* amorphous SiO2 with 4.1 OH per nm², band of the Si-O stretch of OH bonded to Si (mixed with the motion of the slab's own bonds; the 3rd highest in wavenumber of 3 such; 2 modes per cell) at the reacting site after the step O-SiHCl2* + H2O → O-SiHCl(OH)* + HCl (earlier: SiHCl3 binds at O-H and loses Cl as HCl), 1.5 nm² cell: rev-vdW-DF2 (remark: not checked against measurements; one small patch, and a learned potential made the glass; the product may have lower forms) surface-normal component of the infrared intensity per cell 11 km/mol